## MnAl5 in P-62m, neutral O interstitial, 36-atom cell, Mn-rich
r²SCAN results
remark: doubtful: the cells may be in different spin or electronic states, so their differences needn't come from the stated change
E<sub>form</sub>: -3.27 eV

## AcZn2PN4 in I-42m, neutral Ac vacancy, 32-atom cell, from the pure elements
GGA-PBEsol results
E<sub>form</sub>: 7.42 eV

## Nb<sub>4</sub>C<sub>2</sub>SiSn in P-6m2, neutral Si-on-C antisite defect (Si<sub>C</sub>), 32-atom cell, from the pure elements
MACE-MPA-0 (machine-learned potential) results
E<sub>form</sub>: 2.08 eV

## Al<sub>4</sub>CuRuW<sub>2</sub> in Pmm2, neutral Cu-on-W antisite defect (Cu<sub>W</sub>) (12-fold site), 32-atom cell, from the pure elements
r2SCAN+SOC results
E<sub>form</sub>: -0.15 eV

## AlGa<sub>5</sub>As<sub>3</sub>Sb<sub>3</sub> in Pm, neutral Al-on-Ga antisite defect (Al<sub>Ga</sub>) (site 5 of 5), 24-atom cell, from the pure elements
GGA-PBEsol results
remark: doubtful
E<sub>form</sub>: -0.11 eV

## Co<sub>3</sub>IrSi<sub>2</sub> in Pmc2<sub>1</sub>, neutral Si-on-Ir antisite defect (Si<sub>Ir</sub>), 24-atom cell, from the pure elements
r²SCAN results
E<sub>form</sub>: 1.23 eV

## La6CuSe5 in C2/m, neutral La vacancy (site 2 of 2), 36-atom cell, from the pure elements
HSE results
remark: doubtful: it includes the strain energy of another functional's geometry
E<sub>form</sub>: 2.66 eV

## Ga<sub>2</sub>SnO<sub>4</sub> in Ama2, neutral interstitial He (He<sub>i</sub>), 42-atom cell, from the pure elements
r2SCAN+D3(BJ)-ATM results
E<sub>form</sub>: 0.28 eV

## Al<sub>3</sub>RhCa<sub>2</sub> in P6<sub>3</sub>/mmc, neutral Ca vacancy defect (Vac<sub>Ca</sub>), 36-atom cell, from the pure elements
HSE results
remark: doubtful: it includes the strain energy of another functional's geometry
E<sub>form</sub>: 2.25 eV

## Zr2TaRh in P4/mmm, neutral Zr-on-Ta antisite, 32-atom cell, from the pure elements
r2SCAN+SOC results
remark: doubtful: it includes the strain energy of another functional's geometry
E<sub>form</sub>: 0.00 eV

## Na<sub>2</sub>KPO<sub>3</sub>S in Cm, neutral S vacancy defect (Vac<sub>S</sub>), 32-atom cell, from the pure elements
HSE results
remark: doubtful: it includes the strain energy of another functional's geometry
E<sub>form</sub>: 3.19 eV

## Y6Ge2BiTe3 in C2/m, neutral Bi-on-Ge antisite, 36-atom cell, from the pure elements
GGA-PBEsol results
remark: doubtful: it relaxed to a cell whose proportions differ from the given one's by over 8%
E<sub>form</sub>: 0.23 eV

## AlSc<sub>3</sub>O<sub>6</sub> in C2/m, neutral Sc vacancy defect (Vac<sub>Sc</sub>) (6-fold site), 40-atom cell, from the pure elements
r²SCAN results
E<sub>form</sub>: 12.65 eV

## Sc3Co2Ga in P4/mmm, neutral Sc-on-Ga antisite, 24-atom cell, from the pure elements
HSE results
remark: doubtful: it includes the strain energy of another functional's geometry
E<sub>form</sub>: 2.86 eV

## Rb2TeO4 in I4/mmm, neutral Ar interstitial, 35-atom cell, from the pure elements
GGA-PBEsol results
E<sub>form</sub>: 2.94 eV

## BaTa5O8 in P4/m, neutral N interstitial, 28-atom cell, from the pure elements
SevenNet-l3i5 (machine-learned potential) results
E<sub>form</sub>: -0.27 eV

## Al<sub>5</sub>Ga<sub>2</sub>As<sub>7</sub> in R3m, neutral Al vacancy defect (Vac<sub>Al</sub>) (site 4 of 5), 42-atom cell, from the pure elements
HSE results
remark: doubtful: it includes the strain energy of another functional's geometry
E<sub>form</sub>: 5.07 eV

## Hf<sub>5</sub>Se<sub>7</sub>Te<sub>3</sub> in Cm, neutral interstitial Te (Te<sub>i</sub>), 30-atom cell, from the pure elements
mBEEF results
remark: doubtful: it includes the strain energy of another functional's geometry
E<sub>form</sub>: 2.31 eV

## Fe<sub>2</sub>CaSiP in I4mm, neutral Si-on-Fe antisite defect (Si<sub>Fe</sub>), 25-atom cell, from the pure elements
SevenNet-0 (machine-learned potential) results
E<sub>form</sub>: 0.59 eV

## MnMgO<sub>2</sub> in P2<sub>1</sub>/m, neutral interstitial O (O<sub>i</sub>), 32-atom cell, from the pure elements
r²SCAN results
E<sub>form</sub>: 2.05 eV

## Ga<sub>2</sub>Ti<sub>6</sub>O in Fm-3m, neutral Ga vacancy defect (Vac<sub>Ga</sub>), 36-atom cell, from the pure elements
r²SCAN results
E<sub>form</sub>: 4.40 eV

## Si<sub>15</sub>C in Cmm2, neutral interstitial Cu (Cu<sub>i</sub>), 32-atom cell, Si-rich
GGA-PBEsol results
E<sub>form</sub>: 1.02 eV

## Ti4V2C3N3 in P4mm, neutral Ti vacancy (site 2 of 4), 48-atom cell, from the pure elements
TM results
remark: doubtful: it includes the strain energy of another functional's geometry
E<sub>form</sub>: 6.49 eV

## Sn<sub>2</sub>Pd<sub>6</sub>P in P31m, neutral Pd vacancy defect (Vac<sub>Pd</sub>) (10-fold site), 27-atom cell, from the pure elements
SevenNet-l3i5 (machine-learned potential) results
E<sub>form</sub>: 0.79 eV